First-principles data

Calculations on CsSmZnTe3 (Cmcm) with r2SCAN+rVV10 yield a shear modulus of 14 GPa and a Young's modulus of elasticity of 34 GPa.
With DFT (r2SCAN), we obtain for hexagonal CoOs7 (P-6m2) a shear modulus of 233 GPa and a Young's modulus of elasticity of 584 GPa.
With DFT (r2SCAN), we obtain for monoclinic RbAgIn (P21/m) a shear modulus of 7 GPa and a Young's modulus of elasticity of 19 GPa.
With DFT (r2SCAN), we obtain for tetragonal Hf5ZrOs4 (P4/mmm) a shear modulus of 104 GPa and a Young's modulus of elasticity of 262 GPa.
With DFT (r2SCAN), we obtain for triclinic AgZn3GaS5 (P1) a shear modulus of 29 GPa and a Young's modulus of elasticity of 78 GPa.
Calculations on CrB-type ScSi with DFT (r2SCAN) yield a shear modulus of 76 GPa and a Young's modulus of elasticity of 184 GPa.
With DFT (r2SCAN), we obtain for stillwellite-type CaBPO5 a shear modulus of 60 GPa and a Young's modulus of elasticity of 151 GPa.
Calculations on rhombohedral MgZnTi2O6 (R3) with DFT (r2SCAN) yield a shear modulus of 81 GPa and a Young's modulus of elasticity of 211 GPa.
Calculations on orthorhombic Y2Zn3 (Immm) with DFT (r2SCAN) yield a shear modulus of 33 GPa and a Young's modulus of elasticity of 85 GPa.
Calculations on AgPd2Se3 (P-3m1) with r2SCAN+rVV10 yield a shear modulus of 21 GPa and a Young's modulus of elasticity of 58 GPa.
With DFT (r2SCAN), we obtain for GdSeI (Pmmn) a shear modulus of 10 GPa and a Young's modulus of elasticity of 24 GPa.
With DFT (r2SCAN), we obtain for tetragonal HfTa3Ga2 (P4/mmm) a shear modulus of 64 GPa and a Young's modulus of elasticity of 171 GPa.
Calculations on trigonal NiCuSb2 (P-3m1) with DFT (r2SCAN) yield a shear modulus of 43 GPa and a Young's modulus of elasticity of 113 GPa.
Calculations on orthorhombic Sc3ZrN4 (Cmmm) with DFT (r2SCAN) yield a shear modulus of 175 GPa and a Young's modulus of elasticity of 417 GPa.
Calculations on Zr2AlC MAX phase with DFT (LDA) yield a shear modulus of 97 GPa and a Young's modulus of elasticity of 236 GPa.
With DFT (LDA), we obtain for tetragonal Nb5Te4 (I4/m) a shear modulus of 50 GPa and a Young's modulus of elasticity of 130 GPa.
Calculations on monoclinic AgAuTeSe3 (P21/m) with r2SCAN+rVV10 yield a shear modulus of 19 GPa and a Young's modulus of elasticity of 48 GPa.
In experiments on Gd3Ga5O12 (Ia-3d), the shear modulus is 88.41 GPa (garnet, single crystal, 293 K, Hill average of single-crystal constants, adiabatic, ultrasonic pulse) and the Young's modulus is 225 GPa (garnet, single crystal). With DFT (r2SCAN), we obtain for GGG (Gd3Ga5O12) a shear modulus of 87 GPa and a Young's modulus of elasticity of 223 GPa.
With r2SCAN+rVV10, we obtain for monoclinic TiMo2C2 (C2/c) a shear modulus of 158 GPa and a Young's modulus of elasticity of 390 GPa.
With DFT (r2SCAN), we obtain for triclinic Cu8In4Al4Te15S (P1) a shear modulus of 24 GPa and a Young's modulus of elasticity of 63 GPa.
With DFT (r2SCAN), we obtain for Ta2Nb3B6 (Cmmm) a shear modulus of 221 GPa and a Young's modulus of elasticity of 530 GPa.
Calculations on hexagonal Lu5NiPb3 (P63/mcm) with r2SCAN+rVV10 yield a shear modulus of 41 GPa and a Young's modulus of elasticity of 104 GPa.
With DFT (r2SCAN), we obtain for orthorhombic Hf3N4 (Cmcm) a shear modulus of 137 GPa and a Young's modulus of elasticity of 347 GPa.
With DFT (r2SCAN), we obtain for orthorhombic Y2B4C (Immm) a shear modulus of 133 GPa and a Young's modulus of elasticity of 314 GPa.